Calculated properties

Task: estimate the hybrid DFT (HSE06) result for (V_O + N) near the interface of β-Ga₂O₃(2̄01) with overlying amorphous Al₂O₃ (z = 0.7 Å into amorphous Al₂O₃, with z = 0 at interface 2) (remark: one site in one model; a lower structure may be missing; includes a wider rearrangement of the stack; an unsure charge correction; not checked against measurements).
Answer: binding energy (positive if bound) relative to a free N atom (Fermi level at the VBM of β-Ga2O3) 7.30 eV